reaction dmap* + N2H4* → Hdmap* + NH2NH* on Cu(111), Hdmap: 1-dimethylamino-2-propanol, dmap: 1-dimethylamino-2-propoxide | r²SCAN+rVV10//rev-vdW-DF2 (remark: not checked against measurements) | energy of reaction with all species adsorbed separately: 0.45 eV
the reaction CO* → C* + O* on Si-terminated NiSi2(111) | rev-vdW-DF2 (remark: not checked against measurements) | energy of reaction with all species adsorbed separately: 0.62 eV
CH3NH2* → CH3* + NH2* on Ru(10-11) | r²SCAN+rVV10//rev-vdW-DF2 (remark: not checked against measurements) | energy of reaction with all species adsorbed separately: -0.98 eV
clean tungsten (110) surface, reaction HfCp2Me2 → Hf(C5H5)2Me* + Me* (HfCp2Me2 = bis(cyclopentadienyl)dimethylhafnium) at a full inhibitor layer of (dimethylamino)trimethylsilane (bound by SiMe3(NMe2) → SiC5H14N* + ½ H2; 2.0 per nm²), supercell area of 1.48 nm² | rev-vdW-DF2//r²SCAN+rVV10 (remark: not checked against measurements; a product has no bond to the surface, and might desorb; the inhibitors move aside, over an unknown barrier) | ΔE_r for forming the adsorbed products from the non-interacting reactants: 0.18 eV
amorphous HfO2 with 6.7×10¹⁴ OH/cm², reaction [C6H6N]* + HfCp2Cl2 → Cl* + [C6H6N]Hf(C5H5)2Cl (HfCp2Cl2 = dichlorobis(cyclopentadienyl)hafnium) at a full inhibitor layer of aniline (bound by aniline + OH* → C6H6N* + H2O; 4.2 per nm²), less one molecule per cell,, supercell area of 1.19 nm² | HSE06-D3(BJ)//r²SCAN+rVV10 (remark: not checked against measurements; one patch of a glass that a learned potential made) | ΔE_r for forming the adsorbed products from the non-interacting reactants: -0.97 eV | reaction energy including product desorption, relative to the separated reactants: 0.45 eV
splitting of adsorbed C2 into 2 adsorbed carbon atoms on the aluminum-terminated (100) face of RuAl | r²SCAN+rVV10//rev-vdW-DF2 (remark: not checked against measurements) | energy of reaction with all species adsorbed separately: 1.49 eV
hydroxylated α-cristobalite SiO2(101) with 4.9 single silanols per nm², reaction O-SiH(NMe2)2* → O-SiH2(NMe2)* + MeN=CH2 (β-hydride elimination; following O-H* + SiH(NMe2)3 → O-SiH(NMe2)2* + HNMe2; the grafted Si is bonded to one O of the surface), surface supercell of 1.63 nm² | ωB97M-V//r²SCAN+rVV10 with a CCSD(T) cluster correction (remark: not checked against measurements) | reaction energy ΔE_r to the isolated products: 2.18 eV | ΔE_rxn (adsorbed products, before desorption): 1.57 eV | energy of desorption of the gaseous product: 0.61 eV
RhCl(PF3)2* → RhCl(PF3)* + PF3* on Rh(111) | rev-vdW-DF2 (remark: this method puts whole depositions too far uphill) | energy of reaction with all species adsorbed separately: -0.41 eV
reaction SiCH3(a) → CH3(a) + Si(a) on δ-Ni2Si(100), Ni termination, b < a < c axis convention | r²SCAN+rVV10//rev-vdW-DF2 (remark: not checked against measurements; the surface itself rearranges) | energy of reaction with all species adsorbed separately: 0.52 eV
decomposition of chemisorbed or physisorbed CH3N(C)CH2CH2N(CH2)CH3 to surface-bound CH3N(C)CH2CH2N(CH)CH3 and H on Al/Co-terminated CoAl(110) | optB88-vdW//rev-vdW-DF2 (remark: not checked against measurements) | energy of reaction with all species adsorbed separately: -0.35 eV
amorphous InGaZnO4 with 6.9×10¹⁴ OH/cm², reaction HfCl4 → HfCl3* + Cl* at a full inhibitor layer of (dimethylamino)trimethylsilane (bound by SiMe3(NMe2) + H* → SiC3H9* + C2H7N; 3.4 per nm²), supercell area of 1.16 nm² | HSE06-D3(BJ)//r²SCAN+rVV10 (remark: not checked against measurements; one patch of a glass that a learned potential made; the slab has a lower form) | ΔE_r for forming the adsorbed products from the non-interacting reactants: 0.60 eV
reaction cyclo[CH2CHCHCHCHCH]* → C6H6* + H* on Si-terminated Mo3Si(110) | RPBE//rev-vdW-DF2 (remark: not checked against measurements) | energy of reaction with all species adsorbed separately: -0.14 eV
2×1-reconstructed Si(001) with a single atomic layer of Ge at the surface, otherwise H-saturated, reaction SnH2* → Sn* + H2(g) (elimination from an adsorbed fragment; the group's H leaves with one of its own H atoms) bridging neighbouring atoms of two dimers in one row (Ge and Ge), surface supercell of 2.36 nm² | RPBE//r²SCAN+rVV10 (remark: not checked against measurements) | reaction energy ΔE_r to the isolated products: 0.10 eV | ΔE_rxn (adsorbed products, before desorption): 0.18 eV | energy of desorption of the gaseous product: -0.08 eV
Ge(111) with a full layer of Br, one on each top Ge atom, etch step (*Ge)2GeBr2 + HBr(g) → (*Ge)GeBr3 + *GeH (HBr breaking the Ge-Ge back bond; once the site has reacted with 1 Br2), cell area 1.25 nm² | HSE06-D3(BJ)//r²SCAN+rVV10 (remark: not checked against measurements; an adsorbed atom starts beneath the surface; includes the strain of a crowded layer; other bonds change too) | ΔE_rxn (separated reactants → product): -1.37 eV
amorphous Si3N4 film surface with NH2 and NH site densities of 4.3 and 4.3 nm⁻², respectively, reaction [C2H3O2]* + MoO2Br2 → Br* + [C2H3O2]MoO2Br at a full inhibitor layer of acetic acid (bound by AcOH + NH2* → C2H3O2* + NH3; 4.3 per nm²), supercell area of 1.16 nm² | optB88-vdW//r²SCAN+rVV10 (remark: not checked against measurements; its edge-sharing tetrahedra may be unusually reactive; one patch of a glass that a learned potential made; the separated products may be too high; the slab has a lower form) | reaction energy including product desorption, relative to the separated reactants: 0.64 eV
the reaction cyclo[CH(CH3)CH2CH2CH2CH2CH2]* → cyclo[C(CH3)CH2CH2CH2CH2CH2]* + H* on Mo(110) | rev-vdW-DF2 (remark: not checked against measurements) | energy of reaction with all species adsorbed separately: -0.05 eV
reaction Ti(N(CH3)2)4* → Ti(N(CH3)2)3* + N(CH3)2* on Si-terminated C54-TiSi2(111) | r²SCAN+rVV10//rev-vdW-DF2 (remark: this method puts whole depositions too far uphill) | energy of reaction with all species adsorbed separately: -0.43 eV
AlN(0001), with NH2 on three in four of the top Al atoms and NH3 on the rest, carrying the product of N-H* + RuO4 → N-RuO3(OH)*, reaction RuO3(OH)* + H2 → (RuO3(OH)·H2)* (with its H-H bond parted), supercell area of 1.00 nm² | rev-vdW-DF2//r²SCAN+rVV10 (remark: not checked against measurements; a structure isn't fully relaxed; the polar slab has an unscreened field; the reference surface relaxed to a lower form; the surface rearranged as it relaxed) | ΔE, separated reactants → adsorbed products, annealed surface: -2.03 eV
porous organosilicate glass (SiCOH) with a CH3:Si ratio of 2:3 (Si27C18O45H54 model), reaction Si-CH3 + H2O → Si-OH + CH4 of one molecule with one Si-CH3 bond, for one 1.84 Å Si–C bond selected for low product energy, attacked Si coordinated by 3 O and 1 C, leaving C by 3 H and 1 Si, at 110°, 111° and 111° to the breaking bond | PBE0-D3(BJ) on r²SCAN+rVV10 geometries (remark: the same calculation in r2SCAN+rVV10 missed its lab check on reaction energies; the glass is a bond-switching model) | ΔE_r (free gas + empty glass → reacted glass + free gaseous byproduct, < 0 if favorable): -1.17 eV
the reaction Ir(C2H5)(CO)3* + H* → Ir(CO)3* + C2H6* on Al/Ir-terminated IrAl(110) | rev-vdW-DF2 (remark: this method puts whole depositions too far uphill) | energy of reaction with all species adsorbed separately: -0.06 eV
CH3NCH2* ⟶ CH2NCH2* + H* at the Si-terminated (011) facet of PtSi (lattice constants b < a < c) | r²SCAN+rVV10//rev-vdW-DF2 (remark: not checked against measurements) | energy of reaction with all species adsorbed separately: 0.31 eV
clean platinum (111) surface, reaction Ru(C6H6)(chd) → C12H13Ru* + H* (by C-H scission; Ru(C6H6)(chd) = (benzene)(1,3-cyclohexadiene)ruthenium), supercell area of 1.07 nm² | optB88-vdW//r²SCAN+rVV10 (remark: not checked against measurements; its electronic state is in doubt) | ΔE, separated reactants → adsorbed products, annealed surface: -2.50 eV
pristine Ir(111) surface, reaction GeH4 → GeH3* + H* (dissociative adsorption), surface supercell of 1.02 nm² | r²SCAN+rVV10 (remark: not checked against measurements; other bonds change too) | reaction energy ΔE, separated reactants → product: -2.66 eV
the reaction TiHI3* + H* → TiI3* + H2* on Al-terminated Al3Ti(110) | RPBE//rev-vdW-DF2 (remark: this method puts whole depositions too far uphill) | energy of reaction with all species adsorbed separately: 0.29 eV
Si(111) with a full layer of Cl, one on each top Si atom, etch step (*Si)3SiCl + Cl2(g) → (*Si)2SiCl2 + *SiCl (Cl2 breaking the Si-Si back bond), cell area 1.15 nm² | r²SCAN+rVV10 (remark: not checked against measurements; a ligand bridges two atoms, which the equation doesn't show) | ΔE_rxn (separated reactants → product): 0.97 eV
decomposition of chemisorbed or physisorbed CH2NH2 to surface-bound CHNH2 and H on Hf/N-terminated HfN(100) | rev-vdW-DF2 (remark: not checked against measurements; the program warned about an electronic state) | energy of reaction with all species adsorbed separately: 1.09 eV
amorphous Ta2O5 with 4.7 OH per nm², reaction MoOCl4 → MoOCl3* + Cl* (with one of the surface's O pulled off it and onto the Mo), 1.27 nm² cell | rev-vdW-DF2//r²SCAN+rVV10 (remark: not checked against measurements; one patch of a glass that a learned potential made; other bonds change too; the slab has a lower form) | ΔE_r for forming the adsorbed products from the non-interacting reactants: -1.58 eV
CHCHCHCHC* dissociation to CCHCHCHC* + H* at the (0001) surface of cobalt | rev-vdW-DF2 (remark: not checked against measurements) | energy of reaction with all species adsorbed separately: -0.33 eV
elementary step *HF → *F + *H on the Si/Ti-terminated (0001) surface of Ti5Si3 | r²SCAN+rVV10//rev-vdW-DF2 (remark: not checked against measurements; run without spin, with rev-vdW-DF2's change with spin added; the program warned about an electronic state) | energy of reaction with all species adsorbed separately: -3.60 eV
dissociation step *CCHCHCHCCC → *CCHCHCHC + *C2 on the (110) facet of NiAl terminated by both Al and Ni | RPBE//rev-vdW-DF2 (remark: not checked against measurements) | energy of reaction with all species adsorbed separately: -0.09 eV
CH3NH(ads) → CH3N(ads) + H(ads) on Si-terminated TaSi2(10-12) | RPBE//rev-vdW-DF2 (remark: not checked against measurements) | energy of reaction with all species adsorbed separately: 0.02 eV
MoO(OH)Br2_ads + H_ads → MoOBr2_ads + H2O_ads on the Si termination of hexagonal MoSi2(10-11) | r²SCAN+rVV10//rev-vdW-DF2 (remark: this method puts whole depositions too far uphill) | energy of reaction with all species adsorbed separately: 0.49 eV